First-principles data

Crystal & Space group & Case & Method & Remark & Result \\
\hline
GaNaSb$_4$ & F222 & - & DD-RSH-CAM with spin-orbit coupling & - & theoretical excess of the least direct gap over the band gap by DD-RSH-CAM 0.05 eV \\
2H-vanadium disulfide & - & - & HSE & the magnetic order is undecided & largest atomic moment 0.99 μB; magnetisation 0.00 T; lead of parallel spins over the best other order 0.0 meV per magnetic atom \\
Au$_2$Pd$_7$Y$_3$ & Cmmm & spin-orbit: if heavy & the Boltzmann equation for a metal (on r²SCAN's electron-phonon coupling, with PBEsol's spin-orbit correction) & - & phonon-limited resistivity at 300 K 6.62 μΩ cm; phonon-limited resistivity at 300 K along the best direction in r2SCAN, with any correction for spin-orbit coupling 5.82 μΩ cm; ratio of the highest to the lowest resistivity by direction in r2SCAN, with any correction for spin-orbit coupling 1.25; mean free path of electrons at 300 K in r2SCAN, with any correction for spin-orbit coupling 52.0 nm; Drude lifetime of the electrons at 300 K in r2SCAN, with any correction for spin-orbit coupling 60.8 fs; resistivity at 300 K of a square wire 8 nm wide in r2SCAN, with any correction for spin-orbit coupling 23.6 μΩ cm \\
InSc$_2$TlTe$_3$Se & R3m & - & r²SCAN & - & net moment 0.00 μB/atom \\
BeB$_2$S$_4$ & Pc & - & r²SCAN & - & electronic permittivity 6.02; lowest optical vibration at Γ 125 cm⁻¹; highest vibration at Γ, with the longitudinal shift 749 cm⁻¹; mean frequency of the polar vibrations 588 cm⁻¹ \\
NdLuSc2O6 & Ibca & - & HSE & - & lattice thermal conductivity along a at 300 K by the Boltzmann equation in HSE06 2.48 W/(m K); lattice thermal conductivity along b at 300 K by the Boltzmann equation in HSE06 3.26 W/(m K); lattice thermal conductivity along c at 300 K by the Boltzmann equation in HSE06 2.92 W/(m K); free path beyond which half of the heat is carried at 300 K by the Boltzmann equation in HSE06 34.3 nm; mean lattice thermal conductivity with one isotope of each element at 300 K by the Boltzmann equation in HSE06 2.89 W/(m K); share of the heat-carrying phonons' scattering that is by four-phonon collisions at 300 K by the Boltzmann equation in HSE06 7.0 % \\
Hg$_4$As$_3$P$_5$ & P1 & - & r²SCAN+rVV10 & - & lattice thermal conductivity in its best direction at 300 K by the Boltzmann equation in r2SCAN 2.03 W/(m K) \\
Sn$_4$YLa$_3$O$_{14}$ & R$\bar{3}$m & - & r²SCAN & - & energy of formation -2.82 eV/atom \\
InBi$_2$O$_6$ & P4$_2$/mnm & - & r²SCAN+rVV10 & - & bulk modulus 159 GPa \\
Al$_4$CuLi & I4/mmm & - & r²SCAN & - & density 3.28 g/cm³; energy above competing phases 52 meV/atom; cohesive energy 3.43 eV/atom; states at Fermi level 0.31 per eV per atom \\
Os$_4$ThAs$_9$P$_3$ & R3 & - & r²SCAN & - & net moment 0.00 μB/atom \\
CdBe3Se4 & I-42m & carriers: holes & a model fitted to full electron-phonon transport (PBEsol, on bands fitted to HSE06's, with spin-orbit coupling) & - & best power factor with holes, as a mean over directions, by a model fitted to full matrix elements 7.1 μW/(cm K²) \\
GaNiTa & Pnma & - & r²SCAN & - & density 12.20 g/cm³; energy above competing phases 50 meV/atom; cohesive energy 5.50 eV/atom; states at Fermi level 0.17 per eV per atom \\
SnRbGe$_2$As$_3$ & Pnma & - & r²SCAN & - & shear modulus 12 GPa; Young's modulus 30 GPa \\
half-Heusler TiNiGe & F-43m & temperature: 300, bands: hse06, carriers: holes, doping: 19 & strained cells' levels (r²SCAN, without spin-orbit coupling) & - & holes' deformation potential 1.6 eV \\
Al$_3$CdCuSb$_2$Te$_3$ & Imm2 & - & r²SCAN+rVV10 & - & net moment 0.00 μB/atom \\
RbSbF$_4$ & Ama2 & - & r²SCAN, at 0 K, by one route & - & spontaneous polarisation 48.7 μC/cm² \\
ZnMn4N5 & I4/m & (110) surface & r²SCAN & - & work function 4.03 eV \\
MoLaBO$_6$ & P2$_1$ & - & r²SCAN & - & shear modulus 37 GPa; Young's modulus 100 GPa \\
zinc-blende gallium phosphide & F$\bar{4}$3m & - & MPB, on r²SCAN with the gap of HSE06 & - & least pitch of two waveguides at 1550 nm 1233 nm \\
NbC8 & P6/mmm & - & GGA-PBEsol & - & density 3.85 g/cm³; energy above competing phases 443 meV/atom; states at Fermi level 0.34 per eV per atom \\
Cu3Mg2TaO6 & C2/m & temperature: 300 & Boltzmann equation in PET-MAD, on a structure that the potential relaxed and DFT didn't & - & mean lattice thermal conductivity at 300 K by the Boltzmann equation in a learned potential 5.51 W/(m K); lattice thermal conductivity in its best direction at 300 K by the Boltzmann equation in a learned potential 8.29 W/(m K); lattice thermal conductivity in its worst direction at 300 K by the Boltzmann equation in a learned potential 3.60 W/(m K); ratio of the best direction's lattice thermal conductivity to the worst's at 300 K by the Boltzmann equation in a learned potential 2.30; mean lattice thermal conductivity with one isotope of each element at 300 K by the Boltzmann equation in a learned potential 5.59 W/(m K); mean width of the phonons, as a share of their frequency, at 300 K by the Boltzmann equation in a learned potential 2.79 % \\
ReB2-type MnB2 & P63/mmc & - & Meep, on r²SCAN & - & wire-grid extinction ratio at 365 nm 45.6 dB; wire-grid transmittance at 365 nm 61 % \\
SnTi$_3$O$_7$ & P2$_1$/m & - & Meep, on r²SCAN with the gap of HSE06 & - & efficiency of a flat lens's zone at 633 nm 59 % \\